{"compound": "anosovite-type tantalum(V) nitride", "method": "G0W0@r²SCAN (with r²SCAN's spin-orbit coupling added)", "minimum vertical band gap from one-shot GW with spin-orbit coupling [eV]": 2.46, "computed ΔEg (direct minus fundamental, SOC-corrected G0W0) [eV]": 0.24}
{"compound": "Sr3O2", "space_group": "Ia-3", "method": "the learned potential PET-MAD, at its own relaxed structure and not DFT's", "mean atomic volume of the MLFF-optimized structure [A^3/atom]": 22.67, "MLFF-predicted E_form after MLFF relaxation [eV atom⁻¹]": -2.015, "energy relative to competing phases from a machine-learning potential at its own optimized geometries [meV atom⁻¹]": 383}
{"compound": "Hf2Nb2Mn6GaAl", "space_group": "P-3m1", "method": "r2SCAN meta-GGA", "volume [A^3/atom]": 15.5}
{"compound": "Cu2Cd3O5", "space_group": "C2/c, no. 15", "system": "start: HSE06", "method": "spin-polarised G0W0@HSE06", "energy of the lowest unoccupied d state relative to the CBM (G0W0 on HSE06) [eV]": 1.75}
{"compound": "Li2HgSiTe4", "space_group": "I-4, no. 82", "method": "r²SCAN+rVV10", "incompressibility [GPa]": 29}
{"compound": "yttrium metaborate", "space_group": "Ibam, no. 72", "method": "r2SCAN meta-GGA", "computed band gap [eV]": 5.64}
{"compound": "Cs12BaI14", "space_group": "R-3, no. 148", "method": "diffusion Monte Carlo on cohesion (with LDA's fixed nodes, against r²SCAN)", "DMC correction to E_coh [eV atom⁻¹]": 0.05}
{"compound": "CsLiGe2", "space_group": "Fd-3m", "system": "(110) surface", "method": "r2SCAN meta-GGA", "surface energy σ [J m-2]": 0.35}
{"compound": "Ca2Pd2O5", "space_group": "Pnma, no. 62", "method": "r2SCAN meta-GGA", "volume [A^3/atom]": 12.8}
{"compound": "Mg2CoO4", "space_group": "Fd-3m, no. 227", "method": "r²SCAN+U", "shear modulus of elasticity [GPa]": 89, "tensile modulus [GPa]": 226}
{"compound": "CoFe3V2O10", "space_group": "P1, no. 1", "method": "r²SCAN+U", "calculated density [g/cm^3]": 4.92, "energy relative to the most stable decomposition products [meV atom⁻¹]": 42}
{"compound": "alpha-MnTe", "space_group": "P63/mmc", "method": "r2SCAN meta-GGA", "E_form [eV atom⁻¹]": -0.56, "experimental value": "formation enthalpy = -26.2 kcal/mol (298 K, vaporisation measurements)"}
{"compound": "CaMgZr2N4", "space_group": "R-3m, no. 166", "method": "HSE06 hybrid DFT", "computed direct gap Eg^dir [eV]": 2.58}
{"compound": "MgMn2MoO6", "space_group": "Pna21", "method": "r²SCAN+U", "computed band gap [eV]": 0.77}
{"compound": "NaCd4BiAs4", "space_group": "P2/m, no. 10", "method": "r²SCAN+rVV10", "shear modulus of elasticity [GPa]": 26, "tensile modulus [GPa]": 67}
{"compound": "Cu2GeSb2S6", "space_group": "I-42m, no. 121", "method": "HSE06 hybrid DFT", "computed band gap [eV]": 1.66}
{"compound": "(11-20) Y2BeSi3 surface", "space_group": "P6/mmm, no. 191", "method": "r2SCAN meta-GGA", "surface energy σ [J m-2]": 1.36}
{"compound": "GeIr2O6", "space_group": "P42/mnm", "method": "r2SCAN meta-GGA", "volume [A^3/atom]": 10.2}
{"compound": "Rb6Cu4Pd5S12", "space_group": "C2/m, no. 12", "method": "r²SCAN+rVV10", "E_form [eV atom⁻¹]": -0.75}
{"compound": "(20-25) Mn2Fe2Co surface", "space_group": "R-3m, no. 166", "method": "r2SCAN meta-GGA", "surface energy σ [J m-2]": 1.88}
{"compound": "Ge2IrO6", "space_group": "P21/c", "method": "r2SCAN meta-GGA", "volume [A^3/atom]": 9.8}
{"compound": "Mn4Ga", "space_group": "R-3m", "method": "r2SCAN meta-GGA", "E_form [eV atom⁻¹]": -0.12}
{"compound": "ScSn2SbS6", "space_group": "Pc, no. 7", "method": "HSE06+D3", "net magnetization [μB/atom]": 0.00}
{"compound": "TiGe2N4", "space_group": "R-3", "method": "r2SCAN meta-GGA", "net magnetization [μB/atom]": 0.00}
{"compound": "Fe5O8", "space_group": "P2_1/c, no. 14", "method": "r²SCAN+U", "maximum on-site magnetic moment [μB]": 3.86, "magnetization [T]": 0.00, "FM stabilisation energy against the most favourable competing order [meV per magnetic atom]": -189}
{"compound": "Mn7W2N9", "space_group": "C2, no. 5", "method": "r2SCAN meta-GGA", "incompressibility [GPa]": 128}
{"compound": "Cu3SF", "space_group": "Amm2, no. 38", "method": "r²SCAN+rVV10", "E_form [eV atom⁻¹]": -0.51}
{"compound": "MgMn2CSb", "space_group": "P4/mmm, no. 123", "method": "r2SCAN meta-GGA", "energy of the lowest non-altermagnetic order relative to the lowest altermagnetic order [meV per magnetic atom]": -61.2}
{"compound": "Bi2FeMoO7", "space_group": "Cc", "method": "HSE06 hybrid DFT", "computed direct gap Eg^dir [eV]": 1.57}
{"compound": "Fe5Ga2Al", "space_group": "I4/mmm, no. 139", "method": "r2SCAN meta-GGA", "computed band gap [eV]": 0.00}
{"compound": "Mg2WFe", "space_group": "F-43m, no. 216", "method": "r2SCAN meta-GGA", "calculated density [g/cm^3]": 7.74, "energy relative to the most stable decomposition products [meV atom⁻¹]": 523, "atomization energy per atom [eV atom⁻¹]": 3.49, "density of states at the Fermi level [per eV per atom]": 0.30}
{"compound": "strontium hexafluorotitanate", "space_group": "I4/m, no. 87", "method": "AFQMC on cohesion (with the RPA's size correction)", "AFQMC cohesive energy [eV atom⁻¹]": 5.26, "ratio of the correlation contribution to the total cohesive energy [%]": 28}